Simulation summary

1. Zr3ZnGa3 (C2/m): r²SCAN worst-axis resistivity scaling figure of merit ρ0 × λ 35.8 ×10⁻¹⁶ Ω m²
2. MgMnGa2O6 (R3): r²SCAN+U electron occupation of the 2p subshell per oxygen atom 5.0, O 2p-band center vs. VBM (occupied states) -2.23 eV
3. calcium ruthenium trioxide (Cmcm): r²SCAN Ru quadrupolar coupling constant CQ (absolute value) 144 MHz, max. NQR freq. (Ru) 43.1 MHz
4. CaAl2Sn2 (P-3m1): r²SCAN minimum aluminum–tin bond distance d_min 2.74 angstrom, minimum calcium–tin bond distance d_min 3.22 angstrom
5. Au4Zn5Al (C2/m): r²SCAN Vzz(Al) 0.87 ×10²¹ V/m², asymmetry parameter η of the Al EFG tensor 0.73, Al quadrupolar coupling constant CQ (absolute value) 3.07 MHz, max. NQR freq. (Al) 0.849 MHz
6. Ca3PtAu2 (Cmmm): r²SCAN 400–700 nm absorption cross section per volume of a sphere in water in the small-particle limit 32 μm²/μm³, 700–1350 nm absorption cross section per volume of a sphere in water in the small-particle limit 8.6 μm²/μm³
7. CaGa7 (C2/m): r²SCAN Vzz(Ca) 1.53 ×10²¹ V/m², asymmetry parameter η of the Ca EFG tensor 0.41, Ca quadrupolar coupling constant CQ (absolute value) 1.51 MHz, max. NQR freq. (Ca) 0.318 MHz
8. K2VPN4 (I-4): r²SCAN hull distance 0.0 meV/atom, crystal binding energy relative to isolated atoms 4.49 eV/atom, theoretical density 3.10 g/cm^3
9. Sr2AgAu3Sb4 (P-4m2): r²SCAN+rVV10 wavelength of the dip in R(λ) 670 nm, dip reflectance 42 %
10. Ag2Ga3Sn (Cmcm): r²SCAN volume per atom 19.3 Å³/atom
11. KCrP2O5S2 (C2): HSE06 computed direct gap Eg^dir 3.82 eV
12. Cs3LiNp3S8 (R-3m): r²SCAN+rVV10 minimum neptunium–sulfur bond distance d_min 2.68 angstrom, minimum lithium–sulfur bond distance d_min 2.80 angstrom, minimum cesium–sulfur bond distance d_min 3.43 angstrom